Simulation summary

Task: estimate the r2SCAN+rVV10 result for ScZnPO in R-3m.
Answer: average volume per atom 14.5 Å³ per atom

Q: What does r2SCAN+rVV10 give for Cs$_2$ZnSnS$_4$ in C2, no. 5?
A: The mass per unit volume is 3.80 g/cc, the ΔE vs. competing phases is 24 meV/atom and the energy of cohesion is 3.47 eV per atom.

Task: estimate the r2SCAN+rVV10 result for ZrSnF6 in Cmme.
Answer: ΔE$_f$ -3.47 eV per atom

Task: estimate the HSEsol result for BaSbCl in P2$_1$/m, no. 11 (no spin).
Answer: ΔE$_f$ -1.85 eV per atom

Task: estimate the r2SCAN+U result for CsCoFeO$_4$ in I$\bar{4}$, no. 82.
Answer: mass per unit volume 3.70 g/cc and ΔE vs. competing phases 61 meV/atom

Task: estimate the DFT (r2SCAN) result for Ba$_2$LuNbO$_6$ in P2$_1$/c, no. 14.
Answer: magnetic moment per atom 0.00 μ_B/atom

Task: estimate the DFT (r2SCAN) result for TiNbBe$_3$Al in P6$_3$mc, no. 186.
Answer: magnetic moment per atom 0.23 μ_B/atom

Q: What does DFT (r2SCAN) give for TlNbO$_4$ in C2/c, no. 15?
A: The ΔE$_f$ is -1.99 eV per atom.

Task: estimate the DFT (PBE) result for Co$_9$Cl in I4/mmm, no. 139.
Answer: ΔE$_f$ -0.02 eV per atom

Task: estimate the DFT (r2SCAN) result for CaNiGe in P2$_1$3, no. 198.
Answer: magnetic moment per atom 0.00 μ_B/atom

Task: estimate the r2SCAN+U result for Li$_4$CoRuO$_6$ in C2, no. 5.
Answer: magnetisation μ$_{0M}$ 0.00 T and energy advantage of parallel spin alignment over the best alternative arrangement -7 meV per magnetic atom

Q: What does DFT (r2SCAN) give for Li$_2$CuGe in F$\bar{4}$3m, no. 216?
A: The bulk modulus is 68 GPa.